First-principles data

crystal, space group, method, min. optical phonon freq. at Γ (imag. as negative) [1/cm]
cesium mercury lead selenide (Cs2HgPbSe4), #82, PET-OMAD-S (machine-learned potential), 20.57